AlIn<sub>2</sub>Sb<sub>3</sub> [Imm2, #44] was studied in DFT-r2SCAN (remark: doubtful: it includes the strain energy of another functional's geometry), where its energy of mixing from InSb and AlSb in the Cmcm structure equals 24.62 meV/atom.